Simulation summary

With B3LYP-D4/C-PCM, we obtain for the third transition state in the aqueous cleavage of the Hf-N bond of Hf(NH2)3-NHHf(NH2)3 (a cluster model of a nitrogen-rich nitride of Hf) by F⁻ (3 further explicit waters, etchant at 1 mol/L, a path on which the metal first binds the new group; at this point: Hf-N breaks) a Hf–N distance to the leaving group of 3.455 Å and a magnitude of the imaginary frequency ν‡ of 56 1/cm.